Calculated properties

an additional copper atom in the amorphous Ru72B28 matrix (inserted into the largest voids, then relaxed, average over sites) was studied in PBEsol on r²SCAN geometries (remark: not checked against measurements; a learned potential made the glass), where its formation energy in the Cu-rich limit (bulk Cu reference) equals 1.02 eV and its saddle-point energy of the lowest-barrier hop relative to bulk Cu equals 2.85 eV.
Within HSE06 on r²SCAN geometries, an excess Sr atom dissolved in methylated organosilicate (SiCOH), one –CH3 per Si (+2 charge state, Fermi level at the middle of the gap, averaged over supercells using the most stable site in each) (remark: not checked against measurements; the glass is a bond-switching model) is found to have a solution energy referenced to the isolated Sr atom of -2.64 eV.
Cu on Sc's site in Al3Sc (Pm-3m) was studied in PBEsol on r²SCAN geometries (remark: not checked against measurements), where its dissolution energy of Cu with elemental bulk Cu and Sc as reference states equals 2.63 eV.
an additional ruthenium atom in the amorphous Ta3N5 matrix (+1 charge state, Fermi level at the middle of the gap, averaged over supercells using the most stable site in each) was studied in DFT-r2SCAN (remark: not checked against measurements; a learned potential made the glass; charge or spin leaves the guest in some cells; the glass settled further in some cells), where its formation energy in the Ru-rich limit (bulk Ru reference) equals 0.01 eV and its solution energy referenced to the isolated Ru atom equals -6.27 eV.
Within PBE0-D3(BJ) on r²SCAN+rVV10 geometries, one H2 molecule in HfSiO4 in the amorphous state (energetically preferred site in one glass model, centered 2.69 Å from the nearest atom of the unperturbed network, closest approach H–O at 2.36 Å) (remark: not checked against measurements; a learned potential made the glass) is found to have an E(host + dissolved gas) − E(host) − E(free gas) of -0.11 eV.
Within HSE06 on r²SCAN geometries, an extra Al atom in hydrogenated amorphous silicon carbonitride (SiCN:H) with 21% H (charge 0, mean over cells' lowest sites) (remark: not checked against measurements; the glass is a bond-switching model; the guest binds to a flaw of the glass in some cells; an electronic state is unsure) is found to have a solution energy referenced to the isolated Al atom of -5.52 eV.
Within DFT-r2SCAN, Al on Ta's site in Ta2C (P-3m1) (remark: not checked against measurements) is found to have a dissolution energy of Al with elemental bulk Al and Ta as reference states of 1.72 eV.
an extra Ga atom in fluorosilicate glass (SiOF) with 7% F (charge 0, mean over cells' lowest sites) was studied in PBEsol on r²SCAN geometries (remark: not checked against measurements; the glass is a bond-switching model), where its formation energy in the Ga-rich limit (bulk Ga reference) equals 2.80 eV and its solution energy referenced to the isolated Ga atom equals -0.26 eV.